Computed values

freestanding HfO2 membrane with (-111) faces and 2 cation layers, derived from the monoclinic P21/c polymorph, 4 O replaced by 2 F apiece on each surface per 44 Å² cell by one-shot HSE06 on r2SCAN+rVV10 orbitals and geometries (remark: not checked against measurements; it may have no barrier to the lower form; only metastable) -> specific surface energy (mean of both faces, relative to the crystal and free HF and H2O at 0 K) -0.81 J m⁻², energy with respect to the bulk monoclinic (P21/c) phase and isolated HF and H2O molecules at 0 K -549.9 meV per cation, surface reaction energy for HF on the bare film, per O swapped for 2 F with H2O eliminated (negative if downhill) -1.296 eV, change in ionization potential relative to the bare film (from the bulk VBM, averaged over both surfaces) 3.00 eV
a free-standing (001) film of 6 cation layers cut from brookite (Pbca) TiO2, indexed on a 9.2 × 5.4 × 5.1 Å cell, with 1 × (O replaced by 2 F) on each face per 50 Å² cell by LDA on r2SCAN+rVV10 geometries (remark: not checked against measurements) -> specific surface energy (mean of both faces, relative to the crystal and free HF and H2O at 0 K) 0.63 J m⁻², surface reaction energy for HF on the bare film, per O swapped for 2 F with H2O eliminated (negative if downhill) -2.162 eV, size of the vacuum-level shift from one face to the other 0.00 eV
a free-standing (111) film of 4 cation layers cut from non-polar orthorhombic (Pbcn) ZrO2, indexed on a 5.0 × 5.6 × 5.2 Å cell, bare by one-shot HSE06 on r2SCAN+rVV10 orbitals and geometries (remark: not checked against measurements; the Pbcn crystal isn't quite a minimum; it may have no barrier to the lower form; only metastable) -> specific surface energy (mean of both faces) 1.22 J m⁻², energy above the bulk monoclinic (P21/c) polymorph 567.9 meV per cation
freestanding Hf0.5Zr0.5O2 membrane with (-111) faces and 5 cation layers, derived from the monoclinic P21/c polymorph, ordering: alternating Hf/Zr planes, surface substitution: O → NH, 4 per face per cell, cell area: 44 Å² by r2SCAN+rVV10 (remark: not checked against measurements) -> specific surface energy (mean of both faces, relative to the crystal and free NH3 and H2O at 0 K) 3.07 J m⁻², energy with respect to the bulk monoclinic (P21/c) phase and isolated NH3 and H2O molecules at 0 K 843.6 meV per cation, ΔE_rxn of the bare slab with NH3, evolving H2O, per O exchanged for NH (negative if exothermic) 1.129 eV
a free-standing (100) film of 6 cation layers cut from rock salt (Fm-3m) AlN, bare by PBEsol on r2SCAN+rVV10 geometries (remark: not checked against measurements) -> specific surface energy (mean of both faces) 1.51 J m⁻², energy relative to bulk wurtzite (P63mc) 462.8 meV per cation, energy of the crystal that it was cut from relative to the bulk wurtzite (P63mc) phase 207.2 meV per cation, size of the vacuum-level shift from one face to the other 0.01 eV
TiSi2 (Fddd), (010) slab, outer planes as cut: Si/Ti/Si/Si at depths of 0.0/0.7/1.4/2.1 Å, axes: 4.8 × 8.3 × 8.5 Å by r2SCAN+rVV10//rev-vdW-DF2 (remark: not checked against measurements) -> specific surface energy 2.15 J m⁻²
CoSi2 (Fm-3m), (221) surface, outer planes as cut: Si2/Co/Si2/Co at depths of 0.0/0.4/0.9/1.3 Å by rev-vdW-DF2 (remark: not checked against measurements) -> specific surface energy (at mid-range chemical potentials) 1.91 J m⁻², specific surface energy (Si-poor limit) 1.94 J m⁻², specific surface energy (Si-rich limit) 1.88 J m⁻²
Rh2Si (Pnma), (102) surface, outer planes as cut: Si/Rh/Rh/Rh at depths of 0.0/0.2/0.7/1.1 Å, axes: 5.5 × 3.9 × 7.4 Å by rev-vdW-DF2 (remark: not checked against measurements) -> specific surface energy (at mid-range chemical potentials) 2.77 J m⁻², specific surface energy (Si-poor limit) 2.62 J m⁻², specific surface energy (Si-rich limit) 2.91 J m⁻²
8-cation-layer α-Al2O3(01-12) slab (corundum, R-3c) in vacuum, Miller indices referred to a 4.8 × 4.8 × 13.0 Å cell, 1 H2O adsorbed per 24 Å² surface cell on each side by LDA on r2SCAN+rVV10 geometries (remark: the same calculation in r2SCAN+rVV10 missed its lab check) -> specific surface energy (mean of both faces, relative to the crystal and free H2O at 0 K) 0.74 J m⁻², total-energy change on adsorption per H2O added to the pristine slab (negative if stabilizing) -1.961 eV
wurtzite GaN (10-10) slab model (space group P63mc, 5 cation layers, no substrate), nothing adsorbed on either face by r2SCAN on r2SCAN+rVV10 geometries (remark: not checked against measurements) -> specific surface energy (mean of both faces) 1.88 J m⁻², energy relative to bulk wurtzite (P63mc) 386.7 meV per cation, size of the vacuum-level shift from one face to the other 0.00 eV
a free-standing (01-12) film of 6 cation layers cut from α (corundum, R-3c) Ga2O3, indexed on a 5.0 × 5.0 × 13.4 Å cell, bare by one-shot HSE06 on r2SCAN+rVV10 orbitals and geometries (remark: not checked against measurements) -> specific surface energy (mean of both faces) 1.40 J m⁻², energy relative to the bulk β (C2/m) phase 458.9 meV per cation, energy of the crystal that it was cut from relative to the bulk β (C2/m) phase 72.4 meV per cation